Computed values

Compound; Space group; Method; Volume [Å³/atom]
Zr3ZnIn2; P4/mmm; PET-OMat-S (machine-learned potential); 21.0
RbCd4P2As; R-3m; BEEF-vdW; 27.4
Sc6NiPd2Zn3; Cmmm; PET-OMat-S (machine-learned potential); 18.1
TiPtS2Se2; P3m1; r²SCAN+D3(BJ); 20.6